| compound | symmetry | case | functional | remark | result |
|---|---|---|---|---|---|
| AlRh | Pm-3m, No. 221 | random substitution of aluminum by titanium, 11.8 defects per 100 lattice sites, i.e. 24% of the Al sublattice, static lattice, directionally averaged | PBEsol + Kubo-Greenwood | - | ρ_0 94.9 μΩ-cm; residual electrical resistivity normalized by defect concentration 8.0 μΩ cm per % of sites |
| Ru36Al24O40 in the amorphous state | - | quenched from the liquid, stationary atoms | r²SCAN + Kubo-Greenwood on PBEsol geometries | this method missed its lab check on glasses; the true value may be far higher, owing to localization; its elements have begun to separate, so it may depend on the cell's size; a learned potential made the glass | ρ_res 456 μΩ-cm |
| Mo | Im-3m, No. 229 | random substitution of molybdenum by tin, concentration of 12.0 per 100 host sites, no thermal vibrations, isotropic average | PBEsol + Kubo-Greenwood | - | ρ_0 98.7 μΩ-cm; residual electrical resistivity normalized by defect concentration 8.2 μΩ cm per % of sites |
| Rh | Fm-3m, No. 225 | random substitution of rhodium by copper, concentration of 5.8 per 100 host sites, no thermal vibrations, isotropic average | LDA + Kubo-Greenwood on PBEsol geometries | - | ρ_0 14.4 μΩ-cm; residual electrical resistivity normalized by defect concentration 2.5 μΩ cm per % of sites |